- M'-type yttrium tantalate, Nb substituting for Y, 1 out of 4: PET-OMat-S (machine-learned potential) substitution energy E$_{sub}$ 5.3 eV
- TiCu$_{6}$GeSe$_{8}$ (I-4m2, no. 119), neutral vacancy on the Se sublattice (next to 3 Cu and 1 Ti), vs. pure elements, 32 atoms/cell: r2SCAN (remark: doubtful: it includes the strain energy of another functional's geometry) formation energy E$_{f}$ 2.5 eV
- Mg$_{2}$Zn$_{3}$Se$_{4}$Te (11-20) surface (R3m, no. 160), 4.1 Å thick film: r2SCAN E$_{vac}$ − E$_{CBM}$ 3.1 eV
- Rb$_{4}$K$_{2}$AsBi (P3m1, no. 156): SCAN+rVV10 enthalpy of mixing ΔH$_{mix}$ from the P-6m2 end members K$_{6}$AsBi and Rb$_{6}$AsBi 12.19 meV atom⁻¹
- ordered GeS$_{0.25}$Se$_{0.75}$ (Pc, no. 7), neutral vacancy on the Ge sublattice (site 4 of 4), vs. pure elements, 32 atoms/cell: PET-OMat-S (machine-learned potential) (remark: doubtful: it includes the strain energy of another functional's geometry) formation energy E$_{f}$ 1.1 eV
- Sn$_{2}$OF$_{5}$ (C2/m, no. 12), P substituting for O, 1 out of 4: SevenNet-l3i5 (machine-learned potential) substitution energy E$_{sub}$ 4.3 eV
- Ni$_{7}$PtAl$_{4}$ (Pm, no. 6): r2SCAN average distance from Ni to its 12 nearest neighbors 2.558 angstrom, average distance from Pt to its 12 nearest neighbors 2.595 angstrom
- fluorite-type cobalt disilicide: HSEsol DOS near E$_{F}$ (about ±0.4 eV) 0.213 states/eV per atom
- CaNbO$_{4}$ (P-1, no. 2): MACE-MPA-0 (machine-learned potential) G$_{H}$ 28.20 GPa, VRH-averaged elastic modulus E 76.03 GPa, Poisson's ratio (Voigt–Reuss–Hill average) 0.348, longitudinal sound speed in the polycrystalline material 5.691 km s⁻¹, shear sound speed (polycrystalline) 2.749 km s⁻¹, Debye temperature Θ$_{D}$ from the average sound velocity 376.3 K
- BaSr$_{4}$Ca$_{4}$ (I4/mmm, no. 139): PBEsol DOS near E$_{F}$ (about ±0.4 eV) 1.381 states/eV per atom
- CsRbAuP (Amm2, no. 38): DD-RSH-CAM calculated largest energy gap near the Fermi level 1.739 eV, calculated gap between the highest occupied and lowest unoccupied levels 1.739 eV
- Na$_{2}$CuAs (Cmcm, no. 63), neutral vacancy on the Na sublattice, vs. pure elements, 32 atoms/cell: SCAN+rVV10 (remark: doubtful: it includes the strain energy of another functional's geometry) formation energy E$_{f}$ 1.7 eV
- Hf$_{5}$Fe$_{2}$Au (I4/mcm, no. 140), neutral vacancy on the Fe sublattice, 32 atoms/cell: PBEsol DOS near E$_{F}$ (about ±0.4 eV) 0.966 states/eV per atom
- UPTe (I4/mmm, no. 139), neutral vacancy on the P sublattice, 30 atoms/cell: LDA DOS near E$_{F}$ (about ±0.4 eV) 2.171 states/eV per atom, DOS spin polarization near E$_{F}$ 62.80 %, M$_{tot}$ per cell 15.68 μB, largest local spin magnetic moment μ$_{spin}$ 1.511 μB
- MnRuNiAl (110) surface (F-43m, no. 216), 6.2 Å thick film: r2SCAN vacuum work function 4.6 eV
- orthorhombic AgCNS, Zn substituting for Ag, 1 out of 8: r2SCAN unit-cell parameter a 6.988 angstrom, unit-cell parameter b 11.22 angstrom, cell parameter along the c axis 4.092 angstrom, mean dopant–nearest-neighbour distance 2.016 angstrom, lattice volume change on a per-atom basis -1.111 %
- W2P3 (C2/m): rev-vdW-DF2 DOS near E$_{F}$ (about ±0.4 eV) 0.356 states/eV per atom
- Sc$_{2}$InAl$_{3}$N$_{6}$ (Pmm2, no. 25): HSE06 calculated largest energy gap near the Fermi level 2.477 eV, calculated gap between the highest occupied and lowest unoccupied levels 2.477 eV
- ordered Sr$_{0.5}$Ca$_{0.5}$Si$_{2}$ (100) surface (I-4m2, no. 119), 8.6 Å thick film: LDA vacuum work function 3.1 eV
- Ir2CuZn5 (I4/mmm), Cd substituting for Zn (next to 2 Cu, 4 Ir and 6 Zn), 1 in 20: r2SCAN DOS near E$_{F}$ (about ±0.4 eV) 0.329 states/eV per atom
- YSc$_{2}$RhAl$_{3}$Si$_{2}$ (Amm2, no. 38): HISS DOS near E$_{F}$ (about ±0.4 eV) 0.236 states/eV per atom
- Cu$_{3}$VSSe$_{3}$ (R3m, no. 160): HSE06 V/N 22 Å^3/atom
- Cs$_{2}$AgCuO$_{4}$ (010) surface (Amm2, no. 38), 5.2 Å thick film: HSE06 calculated lowest direct bandgap 3.196 eV
- InAsO$_{4}$ (indium(III) arsenate) (Cmcm, no. 63), neutral vacancy on the In sublattice, 36 atoms/cell: RS-DDH calculated gap between the highest occupied and lowest unoccupied levels 1.834 eV, M$_{tot}$ per cell 3 μB, largest local spin magnetic moment μ$_{spin}$ 0.757 μB